First-principles data

methylated amorphous SiO2 (a model of SiOCH), with 2.8 Si-CH3 and 1.4 OH per nm², carrying the product of O-H* + Mo(PhEt)2 → O-Mo(PhEt)(PhEt·H)*, reaction Mo(PhEt)(PhEt·H)* + H2 → MoH(PhEt)(PhEt·H)* + H* (with that H on an atom that held the fragment), supercell area of 1.45 nm² / optB88-vdW//r2SCAN+rVV10 (remark: not checked against measurements; a product has no bond to the surface, and might desorb; one patch of a glass that a learned potential made; other bonds change too; the precursor's own reaction is doubtful; the slab may have a lower form) / reaction energy (from the separated reactants to the adsorbed products) -0.12 eV
a-HfO2 slab with 6.7 surface OH per nm², reaction O-H* + HfCpCl3 → O-Hf(C5H5)Cl2* + HCl (HfCpCl3 = trichloro(cyclopentadienyl)hafnium) at a full inhibitor layer of acetic acid (bound by AcOH + OH* → C2H3O2* + H2O; 6.7 per nm²), less one molecule per cell,, at a gas pressure of 10 Pa, in a 1.19 nm² simulation cell / transition-state theory on rev-vdW-DF2//r2SCAN+rVV10 (remark: not checked against measurements; a surface atom is drawn up, over an unknown barrier; from a constrained structure, not a true saddle; one patch of a glass that a learned potential made; with estimated vibrations) / log10 of the net rate per site in s⁻¹, ignoring competing reactions (150 °C) -19.4 / log10 of the net rate per site in s⁻¹, ignoring competing reactions (250 °C) -16.3 / log10 of the net rate per site in s⁻¹, ignoring competing reactions (350 °C) -14.1
pristine (100) surface of TiN, reaction Ru(tmm)(CO)3 → Ru(tmm)(CO)2* + CO* (Ru(tmm)(CO)3 = tricarbonyl(trimethylenemethane)ruthenium) at a full inhibitor layer of 1,3-dimethylimidazol-2-ylidene (bound by IMe → C5H7N2* + ½ H2; 3.4 per nm²), at a gas pressure of 10 Pa, in a 1.78 nm² simulation cell / transition-state theory on r2SCAN+rVV10 (remark: not checked against measurements; an unconfirmed saddle; its electronic state is in doubt; with estimated vibrations) / Arrhenius activation energy of the reaction from the adsorbed state (250 °C) 1.01 eV / log10 of the prefactor of the reaction from the adsorbed state in s⁻¹ (250 °C) 11.3 / log10 of the rate constant of the reaction from the adsorbed state in s⁻¹ (250 °C) 1.6 / log10 of the forward rate per site in s⁻¹, ignoring the reverse reaction (250 °C) -5.9
clean Cu(111), reaction [C4H10O3Si]H* + RuO4 → [C4H10O3Si]ORuO2(OH)* at a full inhibitor layer of butyltrihydroxysilane (bound by Si(nBu)(OH)3 → SiC4H11O3* + ½ H2; 5.4 per nm²), supercell area of 1.48 nm² / r2SCAN+rVV10 (remark: the reference layer relaxed to a lower form) / reacting H-O distance at the transition state 1.12 Å / reacting C-O distance at the transition state 2.45 Å / reacting C-H distance at the transition state 1.48 Å
clean W(110), reaction HfCl4 → HfCl3* + Cl* at a full inhibitor layer of octylphosphonic acid (bound by OctPO3H2 → PC8H18O3* + ½ H2; 5.4 per nm²), supercell area of 1.48 nm² / rev-vdW-DF2//r2SCAN+rVV10 (remark: not checked against measurements; includes a rearrangement of the surface; other bonds change too; the inhibitors move aside, over an unknown barrier) / reaction energy (from the separated reactants to the adsorbed products) 0.10 eV
clean Ru(0001), triisobutylaluminium adsorbed on a full inhibitor layer of aniline (bound by aniline → C6H6N* + ½ H2; 1.9 per nm²), less one molecule per cell,, supercell area of 1.57 nm² / transition-state theory on r2SCAN+rVV10 (remark: not checked against measurements; with estimated vibrations) / Arrhenius activation energy of molecular desorption (250 °C) 2.51 eV / log10 of the prefactor of molecular desorption in s⁻¹ (250 °C) 19.5 / log10 of the rate constant of molecular desorption in s⁻¹ (150 °C) -10.4 / log10 of the rate constant of molecular desorption in s⁻¹ (250 °C) -4.7 / log10 of the rate constant of molecular desorption in s⁻¹ (350 °C) -0.8